Computed values

PBEsol predicts that the band of the Si-O stretch of OH bonded to Al and Si (one mode per cell) at the reacting site before the step Al-O-H* + Hf(NMe2)4 → Al-O-Hf(NMe2)3* + HNMe2 (earlier: AlMe3 monomer binds at O-H and loses Me as CH4, then H2O replaces the grafted group's Me with OH, releasing CH4 (twice)) on alpha-cristobalite SiO2 (101) surface carrying 4.9 × 10¹⁴ single silanols/cm² (1.6 nm² per periodic cell) has an average bond length for the stretching mode of 1.698 Å.
optB88-vdW//rev-vdW-DF2 gives Ta(CH3)3Cl2(ads) → Ta(CH2)(CH3)2Cl2(ads) + H(ads) on Al-terminated Al3Ta(110) at an H precoverage of 17.2 nm⁻² (slab cell with a surface area of 1.4 nm²) (remark: the same calculation in rev-vdW-DF2 missed its lab check on clean surfaces' barriers; the surface itself rearranges; the layer rearranges into a higher form than its reference, and a lower one may exist; the search may have missed a lower arrangement of the layer; may include a further rebuilding of the surface; a lower path may have been missed) a forward barrier E_a,fwd, referenced to the adsorbed reactant of 1.46 eV and an E_TS − E(gas-phase reactant) of 0.69 eV.
LAK on r²SCAN geometries predicts that a Ga atom (bonded to 4 O; 3.65 Å from the defect) at an O vacancy holding one H (charge -1; as H on metal; the missing O was bonded to 2 In and 2 Zn; nearest metals Zn at 1.7 Å, Zn at 2.0 Å, In at 2.3 Å, In at 2.4 Å and Ga at 3.5 Å) in amorphous 5:1:3 indium-gallium-zinc oxide (remark: such values missed their lab check; a learned potential made the glass; it may ionize in a larger cell; metals trap two of the electrons, and in HSE06 such forms are almost never as stable as charge +1) has a ⁷¹Ga quadrupole coupling C_Q (eQV_zz/h) of -6.6 MHz.
PW6B95-D3(BJ)//ωB97X-D3(BJ) gives the gas-phase conversion of W(CH3)5(OH) to W(CH3)4(OH)2 via protonolysis by H2O with release of CH4 (remark: the same calculation in ωB97M-V missed its lab check on transition metals' reaction enthalpies) an enthalpy change of the reaction at 298 K of -128.7 kJ mol⁻¹.
rev-vdW-DF2 gives B diffusion into the Rh(100) surface (1.7 B atoms/nm², from the lowest-energy site within 2.15 Å below the surface to the lowest-energy site at a depth of 2.15–4.3 Å) (remark: not checked against measurements) an overall barrier height excluding zero-point energy of 1.91 eV, a ZPE(TS) − ZPE(IS) of -0.04 eV and a rate prefactor ν at 300 °C of 1.1e+13 s⁻¹.
r2SCAN gives PdSi (space group Pnma, no. 62) (MnP-type, b < a < c, uniaxial tension along [100], all other stress components relaxed) (remark: past the first instability in r2SCAN) a bond length d of the most stretched Pd–Pd pair at a tensile strain of 15% of 3.273 Å, a bond length d of the most stretched Pd–Pd pair at a tensile strain of 17.5% of 3.339 Å and a bond length d of the most stretched Pd–Pd pair at a tensile strain of 20% of 3.407 Å.
DD-PBE0 on HSE06 geometries predicts that a Nb–Sc defect pair (Nb_Hf–Sc_Hf) in monoclinic HfO2 (charge -1, spin 1/2, about C1 symmetry, nucleus: Hf with 7 O at 2.05 to 2.25 Å, 3.4 Å from the atom with the most spin) (remark: hardly checked against measurements for such a metal; the isotropic part lacks core polarization) has an A_iso(¹⁷⁷Hf) of 5.63 MHz and a ¹⁷⁷Hf dipolar HFC A_dip (A∥ = A_iso + 2A_dip) of 0.53 MHz.
PBEsol predicts that Sr-W co-doped m-HfO2 (P21/c), 3.12 cat% Sr and 3.12 cat% W (relaxed lattice parameters and positions (zero stress), one Hf30SrWO64 SQS, no configurational averaging) (remark: not checked against measurements) has a mean high-frequency relative permittivity of 5.03.
r²SCAN+rVV10 gives one Ta atom on free-standing monolayer 1H-MoS2 with two S vacancies, one in each face and as close as they can be, at 4% biaxial tension (remark: this method missed its lab check) an adsorption energy at the most stable site, relative to the isolated atom (positive = bound) of 7.46 eV, a penetration transition-state energy vs. free atom of -5.64 eV, a most favorable site energy measured from bulk tantalum of 0.84 eV, a formation energy of the pass-through transition state, referenced to bulk Ta of 2.67 eV, a ΔE_min (ref. adatom on pristine sheet) of -3.77 eV and a transition-state energy for passing through the sheet, relative to an adatom on the pristine sheet of -1.95 eV.
optB86b-vdW on r²SCAN geometries predicts that substitutional Ca on the Mo site (Ca_Mo) in MoN (space group Pnma, no. 62) (chemical potentials bounded by the elemental phases or spontaneous vacancy formation, competing compounds not considered) (remark: not checked against measurements; the perfect host can distort, which makes this less sure) has a defect formation energy of dissolved Ca, Mo-rich chemical potentials, bulk Ca reference of -0.24 eV and a defect formation energy of dissolved Ca, N-rich chemical potentials, bulk Ca reference of -1.31 eV.
r²SCAN+rVV10 gives a shorted capacitor of polar (Pca21) Hf0.5Zr0.5O2 (001) on Ti-ended TiN(111) and under Pd(111) (8 cation planes thick, ordered alloy, rock-salt TiN and fcc Pd strained to fit the film, abrupt single-domain model, polarization counted from cubic fluorite, polarized away from the top interface, planes counted from the interface that the polarization points away from) (remark: not checked against measurements; the top electrode is strained by up to 5.4%; the film became distorted at an interface) a layer-projected DOS at the Fermi energy, cation layer 1 of 0.051 per eV per cation, a layer-projected DOS at the Fermi energy, cation layer 2 of 0.0036 per eV per cation, a layer-projected DOS at the Fermi energy, cation layer 3 of 0.00030 per eV per cation, a layer-projected DOS at the Fermi energy, cation layer 4 of 4.3e-05 per eV per cation, a layer-projected DOS at the Fermi energy, cation layer 5 of 0.00029 per eV per cation and a layer-projected DOS at the Fermi energy, cation layer 6 of 0.0057 per eV per cation.
r²SCAN+rVV10//rev-vdW-DF2 gives MoOCl3 adsorbed on Si-terminated Mo3Si(110) precovered with 17.7 Si per nm² (1.35 nm² cell) (remark: the same calculation in rev-vdW-DF2 missed its lab check on clean surfaces; the surface itself rearranges; an adsorbed state may be short-lived; the search may have missed a lower arrangement of the layer) an energy of adsorption (negative = exothermic) of -2.79 eV and a shift in adsorption energy vs. the clean surface (positive if weaker) of 0.46 eV.